Formula; Space group; Functional; Compression modulus [GPa]
SrAgZn; Imm2; PBEsol; 45
Zr4Pt2CN; P-3m1; PET-OMat-S (machine-learned potential); 167
Ag2HgSiSeTe3; Cm; MACE-MPA-0 (machine-learned potential); 35
In8Bi7P; F-43m; PBEsol; 38